Relaxed structures from a DFT study of the reaction MoO2Br2* + H* → MoO2Br* + HBr* on Mo(321) precovered with 10.8 H per nm²

They can include metastable forms and reference structures, such as a clean host or a free molecule. Learned potentials proposed many of the starting structures, and made any amorphous part.

A slab (H12Mo66), relaxed in rev-vdW-DF2 with the first 30 atoms held:
78
Lattice="9.9571 0 0 -1.9914 11.1768 0 0 0 25" pbc="T T F"
Mo 0 0 6
Mo 7.966 1.863 6
Mo 5.974 3.726 6
Mo 3.983 5.588 6
Mo 1.991 7.451 6
Mo 0 9.314 6
Mo 2.987 0.532 6.841
Mo 0.996 2.395 6.841
Mo 8.961 4.258 6.841
Mo 6.97 6.121 6.841
Mo 4.978 7.983 6.841
Mo 2.987 9.846 6.841
Mo 5.974 1.065 7.683
Mo 3.983 2.927 7.683
Mo 1.991 4.79 7.683
Mo 0 6.653 7.683
Mo 7.966 8.516 7.683
Mo 5.974 10.379 7.683
Mo 8.961 1.597 8.525
Mo 6.97 3.46 8.525
Mo 4.978 5.322 8.525
Mo 2.987 7.185 8.525
Mo 0.996 9.048 8.525
Mo -0.996 10.911 8.525
Mo 3.983 0.266 9.366
Mo 1.991 2.129 9.366
Mo 0 3.992 9.366
Mo 7.966 5.854 9.366
Mo 5.974 7.717 9.366
Mo 3.983 9.58 9.366
Mo 6.993 0.803 10.231
Mo 5.011 2.659 10.229
Mo 3.013 4.523 10.214
Mo 1.012 6.389 10.205
Mo -0.989 8.25 10.213
Mo 6.982 10.114 10.213
Mo 2.016 8.76 11.041
Mo 0.044 1.309 11.069
Mo 8.008 3.17 11.067
Mo 6.017 5.041 11.068
Mo 4.014 6.903 11.056
Mo 0.035 10.627 11.06
Mo 3.021 1.859 11.902
Mo 1.023 3.714 11.891
Mo -0.966 5.578 11.91
Mo 6.979 7.455 11.875
Mo 4.99 9.309 11.877
Mo 3.005 11.168 11.904
Mo 1.992 6.057 12.747
Mo 7.964 0.48 12.757
Mo 5.978 2.378 12.807
Mo 3.998 4.227 12.765
Mo 0.002 7.939 12.754
Mo 7.961 9.792 12.774
Mo 0.981 1.041 13.538
Mo 8.982 2.955 13.541
Mo 6.976 4.878 13.481
Mo 4.967 6.643 13.458
Mo 2.972 8.454 13.482
Mo 0.979 10.35 13.532
Mo 1.927 3.438 14.242
H 9.114 1.197 14.286
Mo 3.882 1.568 14.274
H 7.174 3.137 14.264
Mo -0.065 5.349 14.279
Mo 7.906 7.176 14.326
H 1.128 8.578 14.269
Mo 5.93 9.017 14.315
H -0.882 10.464 14.308
Mo 3.915 10.814 14.347
H 5.767 1.557 14.643
H 4.016 9.036 15.049
H 2.076 11.011 15.12
H 2.139 1.766 15.157
H 0.185 3.68 15.182
H 5.536 10.623 15.286
H -0.872 6.413 15.613
H 6.98 8.158 15.646
